Computed values

formula, symmetry, system, functional, remark, out-of-plane strain normal to (001) [%]
Al5MgSc4, P4/mmm, (001)-plane biaxial strain: +3%, DFT (r2SCAN), -, -5.227
Fe8V, I4/mmm, (001)-plane biaxial strain: -1.5%, DFT-PBEsol, doubtful, 1.646
Cd6LaSc, P4/mmm, (001)-plane biaxial strain: -0.8%, DFT (r2SCAN), -, 1.181
BiSbU, P4/nmm, (001)-plane biaxial strain: +1.2%, DFT-PBEsol, -, -0.661
Al2Co3, P4/mmm, (001)-plane biaxial strain: +1%, DFT-PBEsol, -, -1.360
Rh2SnU2, P4/mbm, (001)-plane biaxial strain: +3%, DFT-PBEsol, -, -3.905
NiIrCu6, P4/mmm, -1% biaxial strain in the (001) plane, DFT (r2SCAN), -, 1.870
ε-I4Te, -, (001)-plane biaxial strain: +1.2%, HSE06+D3, -, -0.936
AgNi2VS4, P-42m, +2% biaxial strain in the (001) plane, DFT-PBEsol, -, -1.112
Cl4Li2Mn, I-42m, (001)-plane biaxial strain: +0.8%, DFT-PBEsol, -, -1.046
La2Cu3ZnSn4, P-4m2, +0.75% biaxial strain in the (001) plane, DFT (r2SCAN), -, -0.712
FeNi5, P4/mmm, (001)-plane biaxial strain: +3%, DFT-PBEsol, -, -3.433